DFT results

the (101) LiAg7Ta4Nb4O24 surface (I4mm) was studied in r2SCAN, where its surface energy per unit area equals 1.2 J/m². the (01-11) Pt2ZnIn2 surface (P-3m1) was studied in r2SCAN, where its surface energy per unit area equals 1.1 J/m². the (111) W7Mo24Fe surface (Fm-3m) was studied in r2SCAN, where its surface energy per unit area equals 3.3 J/m². the (110) V2FeB2 surface (P4/mbm) was studied in r2SCAN, where its surface energy per unit area equals 3.8 J/m².